A neutral Nb-on-Fe antisite in Nb5Fe4Si4 [I4/m] (26-atom cell) was studied in DFT-r2SCAN, where its electronic density of states near the Fermi level (within about 0.4 eV) equals 0.604 states/eV per atom.